{"compound": "CuSn₄", "space_group": "Ccce", "system": "biaxially strained by -3% in the (010) plane", "method": "MACE-MPA-0 (machine-learned potential)", "strain energy per atom [meV per atom]": 11.66, "mean biaxial stress (tension positive) [GPa]": -2.753}
{"compound": "Pt₆AgIn", "space_group": "P4/mmm", "system": "biaxially strained by +2% in the (110) plane", "method": "MACE-MPA-0 (machine-learned potential)", "strain energy per atom [meV per atom]": 10.22, "mean biaxial stress (tension positive) [GPa]": 5.054}
{"compound": "WSSe", "system": "freestanding sheet, uniaxially strained by +0.75% along a shortest lattice vector", "method": "GFN1-xTB (tight binding)", "strain energy per atom [meV per atom]": 0.580, "σ_2D (uniaxial, tensile positive) [N/m]": 0.802}
{"compound": "Sb₂SSeI₂", "space_group": "P2₁/m", "system": "[001] axis strained uniaxially by -0.8%", "method": "PBE+D3(BJ)", "strain energy per atom [meV per atom]": 0.161, "uniaxial normal stress (compression negative) [GPa]": -0.199}
{"compound": "Ba₂ZrTiO₆", "space_group": "P4/mmm", "system": "[001] axis strained uniaxially by +3%", "method": "GGA-PBEsol", "strain energy per atom [meV per atom]": 9.616, "uniaxial normal stress (compression negative) [GPa]": 7.266}
{"compound": "La₂O₃", "space_group": "P-3m1", "system": "biaxially strained by +2.4% in the (10-10) plane", "method": "r2SCAN+D4", "strain energy per atom [meV per atom]": 6.639, "mean biaxial stress (tension positive) [GPa]": 2.627}
{"compound": "CrB₄", "space_group": "Immm", "system": "biaxially strained by +3% in the (010) plane", "method": "PET-OMAD-S (machine-learned potential)", "strain energy per atom [meV per atom]": 29.07, "mean biaxial stress (tension positive) [GPa]": 20.47}
{"compound": "BaSrTa2O6", "space_group": "P4/mmm", "system": "-1.6% uniaxial strain along [100]", "method": "GGA-PBE", "strain energy per atom [meV per atom]": 3.020, "uniaxial normal stress (compression negative) [GPa]": -4.828}
{"compound": "TlBiSe₂", "space_group": "R-3m", "system": "biaxially strained by -1% in the (0001) plane", "method": "revPBE", "strain energy per atom [meV per atom]": 1.223, "mean biaxial stress (tension positive) [GPa]": -0.616}
{"compound": "LiNbCl₆", "space_group": "R-3", "system": "[0001] axis strained by -2.4%, remaining dimensions unchanged", "method": "PET-OMat-S (machine-learned potential)", "strain energy per atom [meV per atom]": 1.398, "uniaxial normal stress (compression negative) [GPa]": -0.755}
{"compound": "SiGe", "space_group": "Amm2", "system": "+2.4% biaxial strain in the (100) plane", "method": "r²SCAN", "strain energy per atom [meV per atom]": 14.89, "mean biaxial stress (tension positive) [GPa]": 4.413}
{"compound": "orthorhombic FeS₂", "system": "biaxially strained by +3% in the (001) plane", "method": "PET-OMat-S (machine-learned potential)", "strain energy per atom [meV per atom]": 21.95, "mean biaxial stress (tension positive) [GPa]": 7.902}
{"compound": "In₃GaP₄", "space_group": "P-43m", "system": "[111] axis strained by -3%, remaining dimensions unchanged", "method": "GGA-PBEsol", "strain energy per atom [meV per atom]": 9.460, "uniaxial normal stress (compression negative) [GPa]": -4.200}
{"compound": "KRbAu₂", "space_group": "Fm-3m", "system": "biaxially strained by -0.8% in the (001) plane", "method": "GGA-PBE", "strain energy per atom [meV per atom]": 0.422, "mean biaxial stress (tension positive) [GPa]": -0.202}
{"compound": "Pb₂HfTiO₆", "space_group": "Fm-3m", "system": "biaxially strained by +1% in the (001) plane", "method": "MACE-MPA-0 (machine-learned potential)", "strain energy per atom [meV per atom]": 2.609, "mean biaxial stress (tension positive) [GPa]": 3.062}
{"compound": "HfMo₅CN₅", "space_group": "P3m1", "system": "-2.25% biaxial strain in (0001), no Poisson relaxation", "method": "PET-MAD-S 1.6 (machine-learned potential)", "strain energy per atom [meV per atom]": 21.07, "mean biaxial stress (tension positive) [GPa]": -15.02}
{"compound": "Hg₅Se₂Te₃", "space_group": "C2", "system": "+3% biaxial strain in (001), no Poisson relaxation", "method": "GGA-PBE", "strain energy per atom [meV per atom]": 14.76, "mean biaxial stress (tension positive) [GPa]": 2.145}
{"compound": "RbLaF₄", "space_group": "R-3m", "system": "biaxially strained by -0.8% in the (0001) plane", "method": "MACE-MPA-0+D3(BJ) (machine-learned potential)", "strain energy per atom [meV per atom]": 0.901, "mean biaxial stress (tension positive) [GPa]": -0.948}
{"compound": "CeC₃O₆H₃", "space_group": "R3m", "system": "biaxially strained by -2% in the (0001) plane", "method": "MACE-MPA-0 (machine-learned potential)", "strain energy per atom [meV per atom]": 3.704, "mean biaxial stress (tension positive) [GPa]": -2.902}
{"compound": "Pd₈In₂Se", "space_group": "P4/mmm", "system": "+2.25% shear deformation between [100] and [001]", "method": "SevenNet-l3i5 (machine-learned potential)", "strain energy per atom [meV per atom]": 1.251, "τ [GPa]": 1.063}
{"compound": "GeSi₅N₈", "space_group": "I-4", "system": "biaxially strained by +1.5% in the (100) plane", "method": "PET-OMat-S (machine-learned potential)", "strain energy per atom [meV per atom]": 5.216, "mean biaxial stress (tension positive) [GPa]": 5.420}
{"compound": "PF₅", "space_group": "P6₃/mmc", "system": "+6.75% shear deformation between [1-100] and [0001]", "method": "rev-vdW-DF2", "strain energy per atom [meV per atom]": 0.516, "τ [GPa]": 0.180}
{"compound": "8H-SiC", "space_group": "P6₃mc", "system": "biaxially strained by +2% in the (0001) plane", "method": "GGA-PBEsol", "strain energy per atom [meV per atom]": 14.70, "mean biaxial stress (tension positive) [GPa]": 10.95}
{"compound": "Li₂TaNbO₆", "space_group": "R-3", "system": "biaxially strained by -2% in the (0001) plane", "method": "GGA-PBE", "remark": "doubtful: it includes the strain energy of another functional's geometry", "strain energy per atom [meV per atom]": 15.42}